DFT results

Calculations on tetragonal Ga3N2As [I-4m2] with HSE06 yield an electronic density of states near the Fermi level (within about 0.2 eV) of 0.053 states/eV per atom.